{"compound": "L10 NiFe", "space_group": "P4/mmm", "method": "PBEsol", "lattice parameter a [Å]": 2.468, "lattice parameter c [Å]": 3.533, "volumetric mass density [g/cm^3]": 8.838, "mean NN distance [Å]": 2.468, "average distance between Fe and its 12 nearest neighbours [Å]": 2.478, "expt.": "a = 2.533, c = 3.582 Å (tetrataenite, tetraauricupride type, primitive tetragonal cell, Z=1); NiFe (tetrataenite, P4/mmm): density 8.275 g/cm³ (calculated from cell)"}
{"compound": "delta′-NbN", "space_group": "P63/mmc", "method": "r2SCAN", "lattice parameter a [Å]": 2.970, "lattice parameter c [Å]": 5.581, "volumetric mass density [g/cm^3]": 8.330, "mean NN distance [Å]": 2.211, "average distance between Nb and its 6 nearest neighbours [Å]": 2.211, "expt.": "a = 2.968, c = 5.535 Å (δ (NbN II), hexagonal, X-ray powder diffraction); NbN (NaCl type, Fm-3m): density 8.4 g/cm³"}